{"compound": "Ir", "space_group": "Fm-3m, #225", "system": "free-standing 3 nm thick (110) film, 22 ML thick", "method": "r2SCAN", "remark": "not checked against measurements", "excess energy over the bulk crystal (0 K) [eV/atom]": 0.186, "excess energy per nominal surface area (0 K) [J/m²]": 3.12}